Calculated properties

compound; space group; case; experiment; functional; remark; formation energy [eV/atom]
Zn6InGa8; R-3; -; -; PBEsol; -; 0.06
FeSi-type osmium monosilicide; P213; -; formation enthalpy = -65.2 kJ/mol, or -0.338 eV/atom (298 K); WC; doubtful: it includes the strain energy of another functional's geometry; -0.37
La2RhSn4; Amm2; -; -; HSE06; doubtful: it includes the strain energy of another functional's geometry; -0.85
V8Sn; I4/mmm; -; -; LDA; doubtful: it includes the strain energy of another functional's geometry; 0.00
Ba2V3O9; P21; -; -; optB86b-vdW; doubtful: it includes the strain energy of another functional's geometry; -2.92
Cu2AlGaSeTe3; Cm; -; -; r²SCAN; -; -0.42
SrAuIn; Pnma; -; -; HSE06; doubtful: it includes the strain energy of another functional's geometry; -0.67
YBi2Cu3O6; C2/m; -; -; PBEsol; -; -1.36
CrB-type ScGa; -; -; -; OFR2; doubtful: it includes the strain energy of another functional's geometry; -0.66
Zr3N2; R-3c; -; -; BLYP; doubtful: it includes the strain energy of another functional's geometry; -1.56
Ir3Cu2; R-3m; -; -; optB88-vdW; doubtful: it includes the strain energy of another functional's geometry; 0.10
Zn5Cd3Hg2Se2Te8; Pm; -; -; r²SCAN; doubtful: it includes the strain energy of another functional's geometry; -0.50
SrLaAgSTe2; Cmcm; -; -; HSE06; -; -1.59
InAsS3; Immm; -; -; PBEsol; doubtful: it relaxed to a cell whose proportions differ from the given one's by over 8%; -0.03
LiSr4Nb3O12; Im-3m; -; -; mBEEF; -; -3.10
Cd5SSeTe3; R3m; -; -; SCAN+rVV10; doubtful: it includes the strain energy of another functional's geometry; -0.52
BaMg2P2O8; R-3; -; -; r²SCAN; -; -2.97
SrCa3Ag8; C2; -; -; PBEsol; -; -0.27
CsCaInBr6; P312; -; -; PET-OMat-S (machine-learned potential); -; -1.63
La3Pt2Cu4; C2/m; -; -; MACE-MPA-0 (machine-learned potential); -; -0.60
HfScNbB6; P-6m2; -; -; BLYP; -; -0.84
Pd3AsSe; C2/m; -; -; r2SCAN+rVV10; -; -0.28
Ti3Rh6Sn2Ge; Immm; -; -; optB88-vdW; -; -0.72
MgPd5Ag4; P4/mmm; -; -; r2SCAN+SOC; doubtful: it includes the strain energy of another functional's geometry; -0.20
CuIrS2; R-3m; -; -; r2SCAN+SOC; -; -0.40
V2CdCl6; C2/m; sheet, 1 layer; -; PET-OMat-S (machine-learned potential); "not the ground state; doubtful: it includes the strain energy of another functional's geometry"; -1.32
Si4CGe3; Cm; -; -; vdW-DF3-opt1; -; 0.22
NaGeBiTe3; P3m1; -; -; PBEsol; -; -0.36
Be2SnSiSb2As2; P1; -; -; PET-MAD-S 1.6 (machine-learned potential); -; -0.10
CdTa2O6; C2/m; -; -; MS-PBEl; -; -2.38
WReSe4; Pmmn; -; -; optB86b-vdW; doubtful: it includes the strain energy of another functional's geometry; -0.33
AlSiP3; Pnma; -; -; r²SCAN; -; -0.38